- CuNi3Pd2 (P-3m1), pressure: 3 GPa: vdW-DF-C09 N(E) within ~0.2 eV of EF 1.463 states/eV per atom, DOS spin polarization near EF -69.52 %, largest on-site spin moment 0.750 Bohr magnetons
- BiIn2Ni3 (P6/mmm), +2.25% isotropic strain within the (0001) plane: HSE03 N(E) within ~0.2 eV of EF 0.440 states/eV per atom
- AuNi6Pt (P4/mmm), -2.25% isotropic strain within the (001) plane: MS1 N(E) within ~0.2 eV of EF 1.087 states/eV per atom, DOS spin polarization near EF -68.82 %, largest on-site spin moment 0.831 Bohr magnetons
- Ti6C (P-31m), on the lattice of Hf6C: r2SCAN N(E) within ~0.2 eV of EF 0.959 states/eV per atom
- LaNiPtSn2 (P4/nmm): r2SCAN+rVV10 N(E) within ~0.2 eV of EF 0.530 states/eV per atom
- Ag2Au2Ga (P4/mbm): PBEsol+SOC N(E) within ~0.2 eV of EF 0.331 states/eV per atom
- TaPt2Se3Te3 (Cm): rVV10 N(E) within ~0.2 eV of EF 0.518 states/eV per atom
- CdZrCu4 (F-43m): mBEEF N(E) within ~0.2 eV of EF 0.200 states/eV per atom
- SrRhH6 (R-3m): r2SCAN N(E) within ~0.2 eV of EF 0.743 states/eV per atom
- Au5Bi2Ga2Pd (P3m1): PBEsol N(E) within ~0.2 eV of EF 0.356 states/eV per atom
- B6Mn2Y (Immm): r2SCAN N(E) within ~0.2 eV of EF 0.333 states/eV per atom, DOS spin polarization near EF -14.91 %, largest on-site spin moment 1.909 Bohr magnetons
- BaGaPd2 (Pmmn): PBEsol N(E) within ~0.2 eV of EF 0.370 states/eV per atom, VRH shear modulus G 20.15 GPa, Hill-averaged Young's modulus 54.01 GPa, Voigt-Reuss-Hill Poisson ratio ν_VRH 0.340, longitudinal sound velocity vl (polycrystalline) 3.306 km s⁻¹, polycrystalline transverse sound velocity 1.627 km s⁻¹
- AgAl5NbW2 (C2), +0.5% isotropic strain within the (100) plane: r2SCAN N(E) within ~0.2 eV of EF 0.504 states/eV per atom, strain-induced change in total energy 0.422 meV/atom, average in-plane stress (tensile positive) 0.865 GPa
- Ba4AgP (P2/m): SG4 N(E) within ~0.2 eV of EF 0.996 states/eV per atom
- ScV2 (P6/mmm), +1% biaxial strain in the (0001) plane: optPBE-vdW N(E) within ~0.2 eV of EF 1.026 states/eV per atom, average band velocity magnitude at EF 2.707 10⁵ m/s, strain-induced change in total energy 2.252 meV/atom, average in-plane stress (tensile positive) 2.328 GPa
- Ge2Mn2U (I4/mmm): PBEsol+SOC N(E) within ~0.2 eV of EF 1.703 states/eV per atom, largest on-site spin moment 1.878 Bohr magnetons
- AlLaRu (C2/m): PBEsol N(E) within ~0.2 eV of EF 0.651 states/eV per atom, VRH shear modulus G 33.97 GPa, Hill-averaged Young's modulus 89.00 GPa, Voigt-Reuss-Hill Poisson ratio ν_VRH 0.310, longitudinal sound velocity vl (polycrystalline) 4.217 km s⁻¹, polycrystalline transverse sound velocity 2.213 km s⁻¹
- Hf3Ni3Ge2Si (P-62m): HSE06 N(E) within ~0.2 eV of EF 0.244 states/eV per atom
- Au6SnTi (C2/m), (001) in-plane biaxial strain of +2.25%, no out-of-plane cell relaxation: r2SCAN N(E) within ~0.2 eV of EF 0.488 states/eV per atom, strain-induced change in total energy 15.07 meV/atom, average in-plane stress (tensile positive) 5.617 GPa
- Ag2BaPd (Cmcm): PBEsol N(E) within ~0.2 eV of EF 0.379 states/eV per atom
- Zn4N (Pm-3m): LDA N(E) within ~0.2 eV of EF 0.347 states/eV per atom
- EuPd5 (P6/mmm), (0001) in-plane biaxial strain of +1%, no out-of-plane cell relaxation: PBEsol N(E) within ~0.2 eV of EF 2.729 states/eV per atom, DOS spin polarization near EF 67.18 %, largest on-site spin moment 6.412 Bohr magnetons, strain-induced change in total energy 3.089 meV/atom, average in-plane stress (tensile positive) 2.895 GPa
- MgZnIn2 (R-3m), on the lattice of AgZnIn2: HSE06 (remark: doubtful: the k-mesh, or the interpolation on it, may be too coarse) N(E) within ~0.2 eV of EF 0.301 states/eV per atom, average band velocity magnitude at EF 12.61 10⁵ m/s
- TlV5 (Cmmm): r2SCAN+SOC N(E) within ~0.2 eV of EF 0.706 states/eV per atom
- RuFeIr4 (Pmmm): PBEsol+SOC N(E) within ~0.2 eV of EF 1.015 states/eV per atom, largest on-site spin moment 2.147 Bohr magnetons, maximum on-site orbital magnetic moment (absolute value) 0.111 Bohr magnetons
- manganese tetraboride (Pnnm), [100] axis strained uniaxially by +1.5%: r2SCAN+rVV10 N(E) within ~0.2 eV of EF 0.117 states/eV per atom, DOS spin polarization near EF -20.37 %, largest on-site spin moment 0.703 Bohr magnetons
- Cu4GaY5 (P4/mmm), [001] axis strained uniaxially by +2.4%: optB88-vdW N(E) within ~0.2 eV of EF 0.662 states/eV per atom
- Hf4TiMo (Amm2), at 4 GPa: r2SCAN+SOC N(E) within ~0.2 eV of EF 1.051 states/eV per atom
- NbPt2SSe5 (P3m1), pressure: 1 GPa: LDA N(E) within ~0.2 eV of EF 0.328 states/eV per atom
- Pt2Co5Ni3 (P3m1), at 10 GPa: r2SCAN N(E) within ~0.2 eV of EF 0.905 states/eV per atom, DOS spin polarization near EF -70.05 %, largest on-site spin moment 2.011 Bohr magnetons
- Hf2VS2Se4 (P-3m1), -0.8% uniaxial strain along [0001]: LDA N(E) within ~0.2 eV of EF 0.272 states/eV per atom, DOS spin polarization near EF 64.26 %, largest on-site spin moment 1.132 Bohr magnetons
- Ba2Pt2Au2BiAsP2 (P4mm): PBEsol (remark: doubtful) N(E) within ~0.2 eV of EF 0.304 states/eV per atom